Simulation summary

We ran PET-OMat-S (machine-learned potential) on CaPtAl (No. 189) and found that its heat of formation is -0.92 eV/atom.
When PbTe3 (No. 129) is calculated with rev-vdW-DF2 (remark: doubtful: it includes the strain energy of another functional's geometry), the heat of formation is -0.14 eV/atom.
We ran HSE on TiNbRh6In4 (No. 139) and found that its heat of formation is -0.71 eV/atom.
We ran DFT-LDA on Sc3Sb2S (No. 164) (remark: doubtful: it includes the strain energy of another functional's geometry) and found that its heat of formation is -1.37 eV/atom.